* Cu2O(100) representing native copper oxide (bridging OH density 5.6 nm⁻²) versus methyl-functionalized a-SiO2 representing SiOCH (Si-CH3 density 2.8 nm⁻², OH density 1.4 nm⁻²), initial uptake of bis(ethylcyclopentadienyl)ruthenium after the inhibitor bis(dimethylamino)dimethylsilane (100 Pa; a layer with a one-molecule gap in each cell wherever it stays, which leaves SiOCH with none), precursor partial pressure 10 Pa: transition-state theory on optB88-vdW//r2SCAN+rVV10 (no better than guessing on published processes) (remark: r2SCAN+rVV10 missed its lab check on sticking probabilities; first steps on ideal surfaces, not a film's selectivity; one patch of a glass that a learned potential made; the slab may have a lower form; this approach missed its lab check on selectivity; uptake on SiOCH may be too high; uptake on oxidised Cu is rough) log10 of the uptake rate ratio, surface-oxidized Cu versus SiOCH, 250 °C 7.6, log10 of the uptake rate ratio, surface-oxidized Cu versus SiOCH, 350 °C 5.6